## AuTiF$_{6}$ [P-1]
r2SCAN+U+rVV10 results
elastic shear modulus: 11.8 GPa
Young's modulus E: 31.5 GPa
Poisson coefficient: 0.33
D$_{calc}$: 5.49 g/cm3
incompressibility K: 28.8 GPa
universal elastic anisotropy (A$_{U}$): 13

## Sr$_{2}$PtAl [R3m]
r2SCAN+rVV10 results
elastic shear modulus: 6.9 GPa
Young's modulus E: 19.1 GPa
Poisson coefficient: 0.39
D$_{calc}$: 4.92 g/cm3
incompressibility K: 26.6 GPa
universal elastic anisotropy (A$_{U}$): 2.0

## AuCu3-type ScIn$_{3}$ [Pm-3m]
r2SCAN results
elastic shear modulus: 22.6 GPa
Young's modulus E: 60.8 GPa
Poisson coefficient: 0.34
D$_{calc}$: 7.14 g/cm3
incompressibility K: 64.7 GPa
universal elastic anisotropy (A$_{U}$): 0.08

## Y$_{2}$Ag$_{3}$SbSe$_{6}$ [C2/m]
r2SCAN results
elastic shear modulus: 18.5 GPa
Young's modulus E: 50.5 GPa
Poisson coefficient: 0.36
D$_{calc}$: 6.31 g/cm3
incompressibility K: 60.4 GPa
universal elastic anisotropy (A$_{U}$): 1.3

## Pt$_{2}$AgAu [R-3m]
r2SCAN results
elastic shear modulus: 53.2 GPa
Young's modulus E: 146 GPa
Poisson coefficient: 0.38
D$_{calc}$: 17.8 g/cm3
incompressibility K: 194 GPa
universal elastic anisotropy (A$_{U}$): 1.6

## layered perovskite potassium tetrafluorozincate
r2SCAN results
elastic shear modulus: 23.8 GPa
Young's modulus E: 62.0 GPa
Poisson coefficient: 0.30
D$_{calc}$: 3.41 g/cm3
incompressibility K: 53.0 GPa
universal elastic anisotropy (A$_{U}$): 0.37

## Ni$_{5}$SiBi [P4/mmm]
r2SCAN results
elastic shear modulus: 56.9 GPa
Young's modulus E: 154 GPa
Poisson coefficient: 0.35
D$_{calc}$: 9.74 g/cm3
incompressibility K: 170 GPa
universal elastic anisotropy (A$_{U}$): 0.06

## BiCoFeO$_{5}$ [Pbam]
r2SCAN+U results
elastic shear modulus: 70.5 GPa
Young's modulus E: 185 GPa
Poisson coefficient: 0.31
D$_{calc}$: 7.52 g/cm3
incompressibility K: 158 GPa
universal elastic anisotropy (A$_{U}$): 0.39

## C$_{5}$H$_{8}$N$_{4}$O$_{4}$ [Cc]
r2SCAN+rVV10 results
elastic shear modulus: 7.4 GPa
Young's modulus E: 19.8 GPa
Poisson coefficient: 0.34
D$_{calc}$: 1.67 g/cm3
incompressibility K: 19.5 GPa
universal elastic anisotropy (A$_{U}$): 3.2

## BaAg$_{2}$As$_{2}$ [P4/mmm]
r2SCAN results
elastic shear modulus: 20.8 GPa
Young's modulus E: 55.8 GPa
Poisson coefficient: 0.34
D$_{calc}$: 7.01 g/cm3
incompressibility K: 59.7 GPa
universal elastic anisotropy (A$_{U}$): 0.35

## L12 TiIr$_{3}$ [Pm-3m]
r2SCAN results
elastic shear modulus: 184 GPa
Young's modulus E: 463 GPa
Poisson coefficient: 0.26
D$_{calc}$: 18.2 g/cm3
incompressibility K: 320 GPa
universal elastic anisotropy (A$_{U}$): 0.74

## Sc3AgAl3Sn2 [P-62m]
r2SCAN results
elastic shear modulus: 41.7 GPa
Young's modulus E: 108 GPa
Poisson coefficient: 0.29
D$_{calc}$: 5.15 g/cm3
incompressibility K: 84.9 GPa
universal elastic anisotropy (A$_{U}$): 0.28

## Fe$_{4}$Ni$_{3}$Si [Immm]
r2SCAN results
elastic shear modulus: 69.9 GPa
Young's modulus E: 186 GPa
Poisson coefficient: 0.33
D$_{calc}$: 7.82 g/cm3
incompressibility K: 186 GPa
universal elastic anisotropy (A$_{U}$): 1.4

## La$_{2}$CoNiSi$_{4}$ [Amm2]
r2SCAN results
elastic shear modulus: 66.2 GPa
Young's modulus E: 166 GPa
Poisson coefficient: 0.25
D$_{calc}$: 5.87 g/cm3
incompressibility K: 110 GPa
universal elastic anisotropy (A$_{U}$): 0.22

## KCoO$_{2}$ [I-42d]
r2SCAN+U results
elastic shear modulus: 28.2 GPa
Young's modulus E: 73.4 GPa
Poisson coefficient: 0.30
D$_{calc}$: 3.66 g/cm3
incompressibility K: 57.6 GPa
universal elastic anisotropy (A$_{U}$): 1.2
expt.: KCoO2 (tetragonal, P4/nmm): density = 3.65 g/cm³ (powder, directly measured, not X-ray density)

## VRuAu [P4/nmm]
r2SCAN results
elastic shear modulus: 68.9 GPa
Young's modulus E: 185 GPa
Poisson coefficient: 0.34
D$_{calc}$: 13 g/cm3
incompressibility K: 196 GPa
universal elastic anisotropy (A$_{U}$): 0.49